formula  space group  system  theory  isotropic ¹³C hyperfine coupling constant [MHz]  dipolar part of the ¹³C hyperfine interaction, (A∥ − A_iso)/2 [MHz]  Voronoi spin population of the atom [electrons]
4H-SiC  -  Hg_Si, 4H polytype, charge +1, spin 3/2, on the hexagonal site of Si, about C3v symmetry, nucleus: C with 4 Si at 1.88 to 1.89 Å, 2.88 Å from the atom with the most spin, mean of 6 alike  PBEsol on HSE06 geometries  2.71  1.55  0.045
C  No. 227  V_C–S_C, charge -1, spin 1/2, about D3d symmetry, nucleus: C with 4 C at 1.53 to 1.55 Å, 4.08 Å from the atom with the most spin, mean of 12 alike  DD-PBE0 on HSE06 geometries  4.33  0.41  0.003